Calculated properties

Compound  Space group  Case  Functional  Result  measured
zircon-type YVO$_4$  -  -  r²SCAN+U  mass per unit volume 4.24 g/cm3; decomposition energy (negative if stable) -194 meV per atom  density = 4.23 g/cm³ (zircon, single crystal)
NaPtAsSeS  P2$_1$  -  rev-vdW-DF2  mass per unit volume 5.77 g/cm3; decomposition energy (negative if stable) 59 meV per atom  -
Ac$_2$Mg$_2$O$_5$  Ima2  -  r²SCAN+U  mass per unit volume 7.40 g/cm3; decomposition energy (negative if stable) 58 meV per atom  -
Si4O7Te  P-3  -  r²SCAN  mass per unit volume 2.39 g/cm3; cohesion energy 6.01 eV per atom  -
TiTa$_2$AlB$_4$  P6$_3$/mmc  -  r²SCAN  mass per unit volume 9.03 g/cm3; cohesion energy 6.87 eV per atom; D(E$_F$) 0.368 per eV per atom  -
La$_3$Bi$_2$Ni$_2$O$_4$  I4/mmm  -  r²SCAN+rVV10  mass per unit volume 8.03 g/cm3; decomposition energy (negative if stable) 108 meV per atom; cohesion energy 5.81 eV per atom; D(E$_F$) 0.25 per eV per atom  -
H4Si3O4  P21  -  r²SCAN+rVV10  mass per unit volume 1.92 g/cm3; decomposition energy (negative if stable) 37 meV per atom; cohesion energy 4.83 eV per atom  -
CaIrO$_3$  P2$_1$/c  non-spin-polarized  r²SCAN  mass per unit volume 8.15 g/cm3; cohesion energy 5.39 eV per atom  -
In2GaO4(OH)  Pmn21  -  r²SCAN  mass per unit volume 6.21 g/cm3; decomposition energy (negative if stable) 35 meV per atom; cohesion energy 4.45 eV per atom  -
Nb$_4$ZnC$_2$  P6$_3$/mmc  -  r²SCAN  mass per unit volume 7.61 g/cm3; decomposition energy (negative if stable) 62 meV per atom; cohesion energy 6.54 eV per atom; D(E$_F$) 0.37 per eV per atom  -
ZrRh$_2$SnSb$_2$  P$\bar{4}$m2  -  r²SCAN+rVV10  mass per unit volume 8.67 g/cm3; decomposition energy (negative if stable) 69 meV per atom; cohesion energy 5.18 eV per atom; D(E$_F$) 0.23 per eV per atom  -
Rb$_2$Y$_3$BO$_4$N$_2$  R$\bar{3}$m  -  r²SCAN  mass per unit volume 4.64 g/cm3; decomposition energy (negative if stable) 36 meV per atom; cohesion energy 5.91 eV per atom  -
Ti$_2$Bi$_2$N  P$\bar{3}$m1  -  r²SCAN  mass per unit volume 8.78 g/cm3; decomposition energy (negative if stable) 57 meV per atom; cohesion energy 4.58 eV per atom; D(E$_F$) 0.48 per eV per atom  -
WRe$_2$Rh$_3$  P2/c  -  r²SCAN  mass per unit volume 16.85 g/cm3; decomposition energy (negative if stable) 14 meV per atom; cohesion energy 6.78 eV per atom; D(E$_F$) 0.47 per eV per atom  -
NaCaNd$_3$GeS$_4$  Cm  -  r²SCAN  mass per unit volume 4.64 g/cm3; decomposition energy (negative if stable) 66 meV per atom  -
Ni6Pd5Ge6  Cmm2  -  r²SCAN  mass per unit volume 9.16 g/cm3; decomposition energy (negative if stable) 39 meV per atom; cohesion energy 4.59 eV per atom; D(E$_F$) 0.17 per eV per atom  -